Calculated properties

[PBEsol] trigonal Mg3Y3PdCuGa [P3], Y_i^{×} center, pure-element reservoirs, 27-atom supercell: ΔEf = 3.26 eV
[HSE06] hexagonal Ti6Al2P [P-62m], Al_Ti^{×} center (14-fold site), pure-element reservoirs, 54-atom supercell (remark: doubtful: it includes the strain energy of another functional's geometry): ΔEf = 0.39 eV
[LDA] tetragonal Y2IrPt3Al4 [P-4m2], Pt_Ir^{×} center, pure-element reservoirs, 40-atom supercell (remark: doubtful: it includes the strain energy of another functional's geometry): ΔEf = -0.47 eV
[PBEsol] cubic Rb2NaAlH6 [Fm-3m], V_Na^{×} center, pure-element reservoirs, 40-atom supercell: ΔEf = 2.45 eV